Simulation summary

r2SCAN run on B-for-Si substitution at the Σ5 (210)[001] symmetric tilt boundary in diamond-cubic Si, substituting on the most compressed Si site, charge 0, one solute atom per 0.99 nm² (remark: not checked against measurements; a carrier is delocalized, so it depends on the cell's size) finished: segregation energy relative to a substitutional site in bulk Si (negative = favorable segregation) = -0.15 eV